DFT results

Q: What does r2SCAN give for trigonal ordered Na0.5Li0.5BeSb [P-3m1] (under uniaxial strain of +2.4% in the [11-20] direction)?
A: The wavenumber of the lowest-lying optical phonon at the Brillouin zone centre (negative if imaginary) is 37.34 cm-1.

Q: What does r2SCAN+rVV10 give for Y2Ga2AlN5 [R3m]?
A: The me* is 0.20 m_0.

Task: estimate the PBEsol result for L21 YAu2In.
Answer: density of electronic states g(E) within roughly 0.2 eV on either side of the Fermi level 0.413 states/eV per atom, directionally averaged bare plasma frequency 6.271 eV and direction-averaged ρλ 11.49 10⁻¹⁶ Ω m²

Task: estimate the GLLB-SC result for trigonal Ba3S2Se [P-3m1].
Answer: orientationally averaged effective hole mass (harmonic average) 0.683 m_0